DFT results

A Cl atom (in Cl4W; bonded to W) of the adsorbed product of the step WCl5 → WCl4* + Cl* on pristine ruthenium (0001) substrate (coverage = 0.99/nm2) was studied in r2SCAN ΔSCF on r2SCAN+rVV10 geometries (remark: not checked against measurements; the product may have lower forms), where its chemical shift of the chlorine 2p3/2 binding energy relative to chlorine bonded to hydrogen in HCl vapour, corrected by adding the work function of the adsorbate-free surface equals -4.21 eV, its Cl 2p3/2 initial-state shift vs. H-bound Cl in HCl(g), adsorbate-free surface work function added equals -0.12 eV and its Cl 2p3/2 BE shift due to final-state effects, referenced to Cl bound to H in HCl vapor (WF of the adsorbate-free surface added to the BE) equals -4.09 eV.
A Cl atom (in Cl3Si; bonded to Si; one of 3 alike) of the adsorbed product of the step N-H* + SiCl4 → N-SiCl3* + HCl on β-Si3N4 (0001) with surface densities of 6.0 nm⁻² for NH2 and 6.0 nm⁻² for NH (coverage = 0.67/nm2) was studied in HSE06 ΔSCF on r2SCAN+rVV10 geometries (remark: not checked against measurements; the product may have lower forms), where its Cl 2p3/2 BE shift (reference: Cl attached to Si in SiCl4 vapor) equals -2.15 eV.
Within r2SCAN ΔSCF on r2SCAN+rVV10 geometries, a Cl atom (in Cl4Ta; bonded to Ta) of the adsorbed product of the step O-H* + TaCl5 → O-TaCl4* + HCl on SiO2(101) (α-cristobalite, single SiOH: 4.9 nm⁻²) (coverage = 0.61/nm2) (remark: not checked against measurements; the product may have lower forms) is found to have a ΔEB(Cl 2p3/2) vs. the mean for inequivalent Ta-bound Cl in TaCl5(g) of -0.58 eV, an initial-state part of the Cl 2p3/2 shift (relative to Cl bonded to Ta in gaseous TaCl5, the mean over its unlike such atoms) of 0.02 eV and a final-state (screening) part of the Cl 2p3/2 shift (relative to Cl bonded to Ta in gaseous TaCl5, the mean over its unlike such atoms) of -0.60 eV.
A Cl atom (in ClMoO2; bonded to Mo; accepting an H bond from O) of the adsorbed product of the step O-H* + MoO2Cl2 → O-MoO2Cl* + HCl on hydroxylated monoclinic HfO2(001) surface (7.6 bridging OH/nm²) (coverage = 0.95/nm2) was studied in r2SCAN ΔSCF on r2SCAN+rVV10 geometries (remark: not checked against measurements; the product may have lower forms), where its Cl 2p3/2 BE shift (reference: Cl attached to Mo in MoO2Cl2 vapor) equals -2.87 eV, its initial-state contribution to the chlorine 2p3/2 chemical shift from chlorine bonded to molybdenum in MoO2Cl2 vapour equals -1.57 eV and its final-state effect on the Cl 2p3/2 core-electron binding energy shift from Cl bonded to Mo in gaseous MoO2Cl2 equals -1.30 eV.
Within RPBE ΔSCF on r2SCAN+rVV10 geometries, a Cl atom (in Cl3MoO; bonded to Mo) of reacted MoOCl4 (split into Cl3MoO (on Cu) and Cl (on Cu)) on pristine copper (111) substrate (coverage = 1.14/nm2) (remark: not checked against measurements; other products may be lower; a charge-transfer final state, so the main line may lie higher) is found to have a chemical shift of the chlorine 2p3/2 binding energy relative to chlorine bonded to molybdenum in MoOCl4 vapour, corrected by adding the work function of the adsorbate-free surface of -3.30 eV.
A Cl atom (in Cl3Hf; bonded to Hf, and to Mo of the surface) of reacted HfCl4 (split into Cl3Hf (on Mo and O) and Cl (on Mo)) on Mo(110), with half a layer of O in threefold hollows (2×1) (coverage 0.89 per nm²) was studied in RPBE ΔSCF on r2SCAN+rVV10 geometries (remark: not checked against measurements; other products may be lower), where its chemical shift of the chlorine 2p3/2 binding energy relative to chlorine bonded to hafnium in HfCl4 vapour, corrected by adding the work function of the adsorbate-free surface equals -2.06 eV.
A Cl atom (in ClH2Si; bonded to Si, and to Ti of the surface) of reacted SiH2Cl2 (split into ClH2Si (on Ti) and Cl (on Ti)) on bare TiN(100) (coverage 0.86 per nm²) was studied in r2SCAN ΔSCF on r2SCAN+rVV10 geometries (remark: not checked against measurements; other products may be lower), where its chemical shift of the chlorine 2p3/2 binding energy relative to chlorine bonded to silicon in SiH2Cl2 vapour, corrected by adding the work function of the adsorbate-free surface equals -4.14 eV, its Cl 2p3/2 initial-state shift vs. Si-bound Cl in SiH2Cl2(g), adsorbate-free surface work function added equals -1.67 eV and its Cl 2p3/2 BE shift due to final-state effects, referenced to Cl bound to Si in SiH2Cl2 vapor (WF of the adsorbate-free surface added to the BE) equals -2.47 eV.
A Cl atom (bonded to Al and 2 Ru of the surface) of reacted AlMe2Cl (split into C2H6Al (on Ru) and Cl (on Al and Ru)) on clean RuAl(110) (coverage = 1.00/nm2) was studied in RPBE ΔSCF on r2SCAN+rVV10 geometries (remark: not checked against measurements; other products may be lower), where its core-level Cl 2p3/2 binding-energy shift (relative to Cl bonded to Al in gaseous AlMe2Cl, after adding the adsorbate-free surface's work function) equals -1.81 eV.
Within PBEsol ΔSCF on r2SCAN+rVV10 geometries, a Cl atom (bonded to 2 Zn of the surface) of the adsorbed product of the step MoO2Cl2 → MoO2Cl* + Cl* on bare wurtzite ZnO(10-10) (coverage 0.75 per nm²) (remark: not checked against measurements; the product may have lower forms) is found to have a Cl 2p3/2 BE shift (reference: Cl attached to Mo in MoO2Cl2 vapor) of -2.73 eV.
Within PBEsol ΔSCF on r2SCAN+rVV10 geometries, a Cl atom (in Cl2HHfO; bonded to Hf; accepting an H bond from O; Cl-Hf 2.46 Å) of the adsorbed product of the step O-HfCl3* + H2O → O-HfCl2(OH)* + HCl (earlier: HfCl4 binds at O-H and loses Cl as HCl) on hydroxylated α-Al2O3(0001), with 15.3 bridging OH per nm² (coverage 0.73 per nm²) (remark: not checked against measurements; the product may have lower forms) is found to have a Cl 2p3/2 BE shift (reference: Cl attached to Hf in HfCl4 vapor) of -3.54 eV.
A Cl atom (bonded to Al; accepting an H bond from N; one of 3 alike) of intact adsorbed AlCl3 on AlN(0001) with 75% NH2 and 25% NH3 on the top-layer Al sites (coverage = 1.00/nm2) was studied in HSE06 ΔSCF on r2SCAN+rVV10 geometries (remark: not checked against measurements; the slab has an unscreened polarization field), where its Cl 2p3/2 BE shift (reference: Cl attached to Al in AlCl3 vapor) equals -5.14 eV.
A Cl atom (in Cl4Ta; bonded to Ta; accepting an H bond from O; one of 2 alike) of reacted TaCl5 (split into Cl4Ta (on In and O) and Cl (on Ga)) on amorphous InGaZnO4 with 6.9 OH groups/nm² (coverage = 0.86/nm2) was studied in HSE06 ΔSCF on r2SCAN+rVV10 geometries (remark: not checked against measurements; one small patch, and a learned potential made the glass; the surface is metastable, as it has a lower form; other products may be lower), where its ΔEB(Cl 2p3/2) vs. the mean for inequivalent Ta-bound Cl in TaCl5(g) equals -2.41 eV.